DFT results

| Crystal | System | Method | Remark | Result |
|---|---|---|---|---|
| uncoated rutile-phase TiO$_{2}$(110) | ordered monolayer of the sulfonic acid C18H38O3S (R-SO3H → RSO3* + H*, R = octadecyl, H* on a surface anion), areal density 5.23 nm⁻², 2-molecule supercell | BEEF-vdW on rev-vdW-DF2 geometries | not checked against measurements; sensitive to the slab's thickness; not every molecule is bonded to the surface; protons moved, so the layer isn't quite the equation's product | grafting energy per molecule from the vapour onto the ungrafted surface (favourable when negative) -2.17 eV |
| a-InGaO (In:Ga = 3:1) | In atom (bonded to 5 O; to 6 O without the defect; 3.32 Å from the defect) at interstitial H (charge -1; as a hydroxyl; nearest metals Ga at 2.3 Å, In at 2.6 Å, In at 2.8 Å, Ga at 3.0 Å and In at 3.3 Å) | LAK on r2SCAN geometries | such values missed their lab check, which had only other elements; a learned potential made the glass; the structure isn't a minimum in HSE06; it may ionize in a larger cell; metals trap two of the electrons, and in HSE06 such forms are almost never as stable as charge +1; includes a lasting rearrangement of the glass | ¹¹⁵In quadrupolar coupling constant C_Q 292 MHz |